CuBe22BSe24 (space group P-42m)
functional: HSE06
theoretical density: 4.40 g/cm^3
decomposition energy (negative if stable): 7 meV atom⁻¹

InKTe (space group Pnma)
functional: r²SCAN
theoretical density: 4.00 g/cm^3
decomposition energy (negative if stable): 116 meV atom⁻¹
atomization energy per atom: 2.58 eV atom⁻¹